First-principles data

With HSE06, we obtain for an As vacancy near the Al2O3/cation-terminated In0.5Ga0.5As(001) interface (4.9 Å into the In0.5Ga0.5As from interface 1, the upper cation-terminated (001) face of In0.5Ga0.5As against Al2O3, at a site bonded to 2 Ga + 2 In) (remark: one site in one model; a metastable level; not converged with the cell's size; this method missed its lab check) an ε(+3/+2) − E_VBM, In0.5Ga0.5As of 0.03 eV, a (+3/+2) charge transition level below the CBM of In0.5Ga0.5As of 0.49 eV, a +3/+2 trap level above the valence band edge of amorphous Al2O3 of 2.43 eV and an E_CBM(a-Al2O3) − ε(+3/+2) of 3.01 eV. With r2SCAN, we obtain for V_As near the In0.5Ga0.5As/InP(001) interface, with the In0.5Ga0.5As pseudomorphic (6.6 Å into the In0.5Ga0.5As from interface 1, at a site bonded to 2 Ga + 2 In) (remark: one site in one model; one charge is only metastable; the same calculation in HSE06 missed its lab check) an ε(+3/+1) − E_VBM, In0.5Ga0.5As of -0.50 eV and an ε(+1/0) − E_VBM, In0.5Ga0.5As of 0.52 eV. With r2SCAN, we obtain for V_As near the In0.5Al0.5As/In0.5Ga0.5As(001) interface, with the In0.5Al0.5As pseudomorphic (5.1 Å into the In0.5Al0.5As from interface 1, at a site bonded to 2 Al + 2 In) (remark: one site in one model; one charge is only metastable; includes a wider rearrangement of the stack; the same calculation in HSE06 missed its lab check) an ε(-1/-2) − E_VBM, In0.5Ga0.5As of 1.03 eV.